Calculated properties

an O vacancy with added N near the interface of amorphous Al2O3 on amorphous InGaZn4O7, 1.0 Å into the amorphous InGaZn4O7 from interface 1
functional: HISS
remark: one site in one model; a lower structure may be missing; a nearby site is lower; a lower state of another sort isn't counted; includes a wider rearrangement of the stack; an unsure charge correction; not checked against measurements
binding energy (positive if bound) relative to a free N atom (Fermi level at the VBM of amorphous InGaZn4O7): 6.28 eV

oxygen vacancy with incorporated nitrogen near the interface of amorphous HfO₂ on amorphous SiO₂, model 2, at a depth of 1.0 Å in amorphous HfO₂ from interface 1
functional: r²SCAN
remark: one site in one model; not checked against measurements
binding energy (positive if bound) relative to a free N atom (charge +1 before and after): 3.49 eV
binding energy (positive if bound) relative to a free N atom (charge 0 before and after): 6.07 eV
binding energy (positive if bound) relative to a free N atom (Fermi level at the CBM of amorphous HfO2): 9.26 eV

V_O–N complex near the Al₂O₃/cation-terminated In₀.₅Ga₀.₅As(001) interface, 0.1 Å into the In₀.₅Ga₀.₅As from interface 1, its upper cation-terminated (001) face against Al₂O₃
functional: r²SCAN
remark: one site in one model; includes a wider rearrangement of the stack; not checked against measurements
binding energy (positive if bound) relative to a free N atom (charge 0 before and after): 3.83 eV
binding energy (positive if bound) relative to a free N atom (charge -1 before and after): 6.30 eV
binding energy (positive if bound) relative to a free N atom (Fermi level at the VBM of In0.5Ga0.5As): 4.11 eV
binding energy (positive if bound) relative to a free N atom (Fermi level at mid-gap of In0.5Ga0.5As): 4.02 eV
binding energy (positive if bound) relative to a free N atom (Fermi level at the CBM of In0.5Ga0.5As): 3.92 eV

O vacancy with added N near the interface of amorphous SiO₂ on monolayer MoS₂, at a depth of 1.8 Å in amorphous SiO₂ from interface 1
functional: HSE06+D3(BJ)
remark: one site in one model; includes a wider rearrangement of the stack; not checked against measurements
binding energy (positive if bound) relative to a free N atom (Fermi level at the VBM of monolayer MoS2): 4.41 eV